Calculated properties

When Ru$_2$In$_3$Pb (space group Pmmm) is calculated with rev-vdW-DF2 (remark: doubtful: it includes the strain energy of another functional's geometry), the total-energy difference E − E(ordered Fmmm) is -1.432 meV/atom. We ran LDA on Au$_6$ZnGa (space group Pmmm) (remark: doubtful: it includes the strain energy of another functional's geometry) and found that its total-energy difference E − E(ordered Fmmm) is 1.935 meV/atom. When Ti$_3$NbMn$_4$ (space group Pmmm) is calculated with HSE06 (remark: doubtful: it includes the strain energy of another functional's geometry), the total-energy difference E − E(ordered Fmmm) is 3.216 meV/atom.